Calculated properties

| formula | space group | case | method | remark | result |
|---|---|---|---|---|---|
| SiHOC(CH3)(CHC(CH3)(O)) adsorbed on Ni/Si-terminated NiSi(111) | - | - | r2SCAN+rVV10//rev-vdW-DF2 | the same calculation in rev-vdW-DF2 missed its lab check | E_f (vs. CH4(g), H2O(g), SiH4(g), H2(g)) 3.12 eV |
| a-InGaO (In:Ga = 1:1) | - | Ga atom (neighbours O at 1.82, 1.86 and 1.96 Å; H at 1.61 Å; nearest metal Ga at 2.86 Å; 1.61 Å from the defect) at interstitial H (charge -1; as H on metal; nearest metals Ga at 1.6 Å, Ga at 2.0 Å, Ga at 2.8 Å, In at 3.2 Å and In at 3.2 Å) | r2SCAN ΔSCF | not checked against measurements; a learned potential made the glass; usually not the lowest form at this charge; without the cell's charged background, about 0.2 eV higher per unit of positive charge | gallium 2p core-level binding energy minus its mean value in the film without defects -0.22 eV |
| Si30C10O55H30 supercell representing OSG (SiCOH) with 1 terminal methyl per 3 Si | - | one H2O molecule, static, min.-energy site, 1 cell, d(center–nearest atom) = 2.31 Å in pristine glass, min. contact d(H···O) = 1.99 Å | r2SCAN+rVV10 | the glass is a bond-switching model | harmonic wavenumber ν̃ of the 7th highest guest mode in a rigid glass matrix 150 1/cm; harmonic wavenumber ν̃ of the 8th highest guest mode in a rigid glass matrix 120 1/cm; harmonic wavenumber ν̃ of the 9th highest guest mode in a rigid glass matrix 80 1/cm |
| CpAl(CH3CH(CH2)CH3)2 on Al/Rh-terminated RhAl(110) | - | - | detailed balance with unit sticking on rev-vdW-DF2 | this method missed its lab check on binding energies; some starts fell apart, so it may be short-lived | log10(kd/s⁻¹) for desorption at 200 °C -7.5; log10(kd/s⁻¹) for desorption at 300 °C -2.6; log10(kd/s⁻¹) for desorption at 400 °C 0.7 |
| rock-salt YS | Fm-3m | averaged over orientations, single crystal with fully diffuse surfaces | PBEsol + a Boltzmann size-effect model | not checked against measurements; its bulk resistivity comes from a calculation that missed its lab check | film resistivity ρ at t = 5 nm, T = 295 K 28.0 μΩ-cm; film resistivity ρ at t = 10 nm, T = 295 K 23.0 μΩ-cm; film resistivity ρ at t = 20 nm, T = 295 K 20.5 μΩ-cm; film resistivity ρ at t = 50 nm, T = 295 K 19.2 μΩ-cm |
| Nb ad-cluster of 3 atoms on W(110) | - | most stable cluster geometry obtained, surface reaction not included | RPBE | the same calculation in r2SCAN+rVV10 missed its lab check | binding energy per atom relative to isolated adatoms (positive = bound) 0.31 eV; ΔE for detaching one adatom to infinite separation on the surface 0.55 eV; energy per atom above the bulk-metal reference 0.09 eV; mean adsorption energy per atom relative to free atoms (positive = exothermic) 6.30 eV |
| IrGe4 | P3121, #152 | geometry optimized at the r²SCAN level | LAK + Boltzmann transport with a constant mean free path | not checked against measurements | Δρ⊥/ρ0 (orbital, averaged over three axes, Bλ = 100 T·nm) 2.5 %; Δρ⊥/ρ0 (orbital, averaged over three axes, Bλ = 1000 T·nm) 110 %; longitudinal orbital MR (three-axis average, field × mean free path = 100 T nm) 1.3 %; longitudinal orbital MR (three-axis average, field × mean free path = 1000 T nm) 40 % |
| otherwise clean GaAs(111)A-2×2 | - | reaction CH3* + H* → CH4(g) (recombinative desorption) at two bonded surface atoms (Ga-CH3 and As-H), surface supercell of 1.66 nm² | transition-state theory on r2SCAN+rVV10 | this method missed its lab check on barriers; a higher saddle may lie on the way | base-10 logarithm of the barrier-crossing rate constant in s⁻¹ at 400 °C 2.3; base-10 logarithm of the barrier-crossing rate constant in s⁻¹ at 550 °C 4.3; base-10 logarithm of the barrier-crossing rate constant in s⁻¹ at 700 °C 5.6 |
| rutile (TiO2) | - | interstitial sodium atom (Na_i) | DD-RSH-CAM | a lower state may be missing; this method missed its lab check on levels | zero-phonon energy for hole capture at a centre of charge 0 3.46 eV; reorganisation energy λ for hole capture by a centre of charge 0 1.03 eV; mean phonon energy Eph for capture of a hole by the 0 charge state 82 meV; lower bound on the HR factor for hole capture at charge 0 12.6; classical hole capture barrier from the configuration coordinate diagram (initial charge 0) 1.44 eV; peak emission energy Eem for hole capture at charge 0 (if radiative) 2.44 eV |
| an adlayer of atomic N on Si-terminated PtSi(011) (axes b < a < c) | - | 1.58 nm² cell | optB88-vdW//rev-vdW-DF2 | not checked against measurements; the surface itself rearranges; at best metastable in rev-vdW-DF2; lies above a mixture of thinner and denser layers in rev-vdW-DF2; may be far too high, as forms that rebuild the surface were set aside | average formation energy per adsorbed species at 2.5 per square nanometre, relative to N2 in the gas phase 0.48 eV; average formation energy per adsorbed species at 5.1 per square nanometre, relative to N2 in the gas phase 0.59 eV; average formation energy per adsorbed species at 6.3 per square nanometre, relative to N2 in the gas phase 0.54 eV; average formation energy per adsorbed species at 7.6 per square nanometre, relative to N2 in the gas phase 0.55 eV |
| gas-phase reaction Ag(NMe2) → AgH + MeN=CH2 | - | - | ωB97M-V//PBE0-D3(BJ) | not checked against measurements | Δ‡H at 298 K (one step) 138.6 kJ mol⁻¹; one-step Gibbs energy of the transition state relative to the reactants at 298 K and 1 bar 136 kJ mol⁻¹; one-step Gibbs energy of the transition state relative to the reactants at 500 K and 1 bar 135 kJ mol⁻¹; one-step Gibbs energy of the transition state relative to the reactants at 700 K and 1 bar 135 kJ mol⁻¹ |
| a-InZnO (In:Zn = 5:1) | - | O atom (bonded to 3 In; 3.12 Å from the defect) at interstitial H (charge -1; as a hydroxyl; nearest metals Zn at 2.5 Å, In at 2.6 Å, In at 2.8 Å, In at 2.9 Å and In at 2.9 Å) | DFT-r2SCAN | such values missed their lab check; a learned potential made the glass; it may ionize in a larger cell; metals trap two of the electrons, and in HSE06 such forms are almost never as stable as charge +1; includes a lasting rearrangement of the glass | C_Q (e²qQ/h) of ¹⁷O 4.53 MHz; asymmetry parameter η of the electric field gradient tensor 0.27 |